DFT results

* C2GeSi4Sn (space group Pm): DFT (PBE) bulk modulus B0 105 GPa
* CuFe(11-20) surface (space group R-3m), 8.7 Å thick film: DFT (PBEsol) specific surface energy 2.3 J m-2